DFT results

[PBE+D3] CuPt-ordered Ga2PAs in R3m: calculated min. direct gap = 0.680 eV; vs observed: GaP0.5As0.5 (alloy, F-43m): smallest direct gap = 2.04 eV (polycrystal, 1e+17 carriers per cm³, 300 K, electroreflectance)
[r2SCAN] YSc4N5 in Immm, lead-on-scandium substitution (site 2 of 2), 1/12 substitution: calculated largest gap near EF = 0.329 eV, calculated highest occupied to lowest unoccupied eigenvalue gap = 0.176 eV
[PBE] YAl3N4 in C2/m, titanium-on-aluminum substitution (6-fold site), 1/12 substitution (remark: doubtful: the moment doesn't fit the electron count, so bands are partly filled on this k-mesh): total magnetic moment per cell = 0.725 μB, max. atomic spin moment ms = 0.437 μB
[PBEsol] LuHf2Zr in P-6m2, (11-20) facet, 9.7 Å thick film: calculated band gap = 0.00 eV
[optB88-vdW] MoGeSi in I4mm, (100) facet, 4.9 Å thick film: E_vac − EF = 4.91 eV
[PBE] NaInTe2 in I4/mcm (remark: doubtful: it includes the strain energy of another functional's geometry): E_f = -0.56 eV per atom
[PBE] WMoAl10 in P312, neutral vacant aluminum site (site 4 of 5), supercell of 36 atoms (remark: doubtful: the average over energy may be far from the value at the Fermi level itself, and can even change the other way): mean density of states in a window of roughly ±0.4 eV centred on EF = 0.291 states/eV per atom
[MACE-MPA-0 (machine-learned potential)] MgHgSeTe in R3m, antimony-on-selenium substitution, 1/7 substitution: ΔE_sub = 1.73 eV
[PET-OMAD-S (machine-learned potential)] CsTlPb2Br6 in Pmn21: bulk modulus K = 16 GPa
[PBEsol] GaAlP2 in Pmc21, (110) facet, 10.0 Å thick film: electron affinity χ = 3.99 eV
[revPBE] ZrS2, arsenic-on-sulfur substitution in a sheet, in-plane strain εxx = εyy = +1%, 7.14% As: calculated highest occupied to lowest unoccupied eigenvalue gap = 0.000 eV
[HSE06@PBE] chalcopyrite AgGaS2, (110) facet, 5.9 Å thick film: VBM depth below vacuum = 6.78 eV
[PBE] face-centered cubic Ru, (111) facet, 4.4 Å thick film: mean density of states in a window of roughly ±0.2 eV centred on EF = 1.450 states/eV per atom
[HSE06@PBE] Zn2PI in P3m1, (11-20) facet, 8.1 Å thick film: calculated min. direct gap = 2.835 eV
[PET-MAD-S 1.6 (machine-learned potential)] MgTiB4 in Immm: bulk modulus K = 151 GPa
[r2SCAN] WMoO6 in P4cc, nitrogen-on-oxygen substitution (next to 1 W), 1/24 substitution: unit-cell parameter a = 5.211 Å, lattice constant c = 8.031 Å, average distance from the dopant site to its nearest neighbor = 1.810 Å, relative change in volume per atom = 0.497 %
[PBE] NbNiAl2 in I-4m2: elastic stiffness c13 = 106.9 GPa, elastic stiffness c33 = 185.7 GPa, elastic stiffness c44 = 46.92 GPa, Hill-averaged Poisson ratio = 0.349
[r2SCAN] ZrTi4N5 in I4/m: E_f = -1.90 eV per atom
[LDA] ZrTaC2 in P4/mmm, neutral vacant tantalum site, 32-atom host supercell, chemical potentials taken from the elemental phases (remark: doubtful: it includes the strain energy of another functional's geometry): E_f = 6.45 eV
[PET-MAD-S 1.6 (machine-learned potential)] TiNbAlC in P63mc: mean atomic volume = 14.1 A^3/atom
[PBEsol] HfGeO4 in Cmmm: directionally averaged hole effective mass (harmonic mean) = 1.643 mₑ
[HSE06] ilmenite-type KSbO3, (11-20) facet, 11.0 Å thick film: calculated min. direct gap = 3.905 eV
[PET-OMat-S+D3(BJ) (machine-learned potential)] Li2Sc2Te3Se in R3m: mean atomic volume = 29.7 A^3/atom
[PBE] Fe2Ni in P-3m1, (10-10) surface, 10.5 Å film: γ_surf = 2.19 J/m2